| Formula | Space group | System | Theory | Result | experimental value |
|---|---|---|---|---|---|
| CaNbNO<sub>2</sub> | P4mm, tetragonal | - | rSCAN | calculated direct gap E<sub>g</sub>,dir 2.440 eV | - |
| Al<sub>5</sub>P<sub>2</sub>Sb<sub>3</sub> | I-4m2, tetragonal | - | HSEsol | calculated direct gap E<sub>g</sub>,dir 1.257 eV; directional harmonic mean hole mass ⟨1/m<sub>h</sub>*⟩⁻¹ 0.248 m_0 | - |
| AgCuCdSnTe<sub>4</sub> | I-4, tetragonal | on the lattice of AgCuZnSnTe4 | HSE06 | calculated direct gap E<sub>g</sub>,dir 0.686 eV | - |
| Zn<sub>3</sub>SbI<sub>3</sub> | Pm, monoclinic | - | MS-PBEl | calculated direct gap E<sub>g</sub>,dir 1.231 eV | - |
| NaBrF<sub>2</sub> | P6<sub>3</sub>/mmc, hexagonal | at 8 GPa | GW (G0W0 from r²SCAN) | calculated direct gap E<sub>g</sub>,dir 4.836 eV | - |
| zinc silicon nitride | I-42d, tetragonal | - | HSE06 | calculated direct gap E<sub>g</sub>,dir 4.832 eV | - |
| Be<sub>3</sub>ZnS<sub>2</sub>Se<sub>2</sub> | R3m, rhombohedral | -3% biaxial strain in the (0001) plane | r²SCAN | calculated direct gap E<sub>g</sub>,dir 2.885 eV | - |
| calcium nitride | P-3m1, trigonal | +2.4% biaxial strain in the (10-10) plane, other dimensions held | r²SCAN+D3(BJ)-ATM | calculated direct gap E<sub>g</sub>,dir 2.380 eV | unstrained Ca3N2 (α, anti-bixbyite, Ia-3): band gap = 1.55 eV |